Computed values

[DD-RSH-CAM] MgZn3Se4 (space group P-43m, no. 215), silicon-on-selenium substitution, ordered alloy: distance from the Si atom to its nearest neighbour, Se (charge +4) = 2.32 Å, displacement of the Si atom from the lattice site (charge +4) = 2.45 Å, distance from the Si atom to its nearest neighbour, Zn (charge +2) = 2.32 Å, displacement of the Si atom from the lattice site (charge +2) = 1.85 Å, distance from the Si atom to its nearest neighbour, Zn (charge +1) = 2.40 Å, displacement of the Si atom from the lattice site (charge +1) = 0.85 Å